Simulation summary

Compound  Case  Method  Remark  ε(0/-2) − E_VBM, 4H-SiC [eV]
oxygen interstitial (O_i) in the vicinity of the SiO2–4H-SiC(1-100) interface  distance to interface 2 = 0.1 Å, in a-SiO2, CN(Si) = 3 at q = +2, CN(Si) = 2 at q = -2  r2SCAN meta-GGA  one site in one model; its rebonding leaves an atom further out short of a bond; its depth differs with its charge; the same calculation in HSE06 missed its lab check  2.57